DFT results

| Formula | Space group | Theory | Bulk elastic modulus [GPa] |
|---|---|---|---|
| SrHOBr | P6_3mc, no. 186 | SevenNet-0 (machine-learned potential) | 32 |
| Rh2Pd3Pt3 | C222, no. 21 | PET-OMAD-S (machine-learned potential) | 246 |
| HfAgSi2 | P4/nmm, no. 129 | r2SCAN | 129 |
| Mn3Fe3Co2Ni2 | P4mm, no. 99 | MEAM (force field) | 174 |
| Sc2BiSbTe6 | Cm | rVV10 | 34 |
| Ga2BiSbO8 | Immm | PBEsol | 182 |
| Fe4Co3 | I4/mmm, no. 139 | MEAM (force field) | 209 |
| TaWNb2Si4P4 | I4mm, no. 107 | PET-OMat-S (machine-learned potential) | 175 |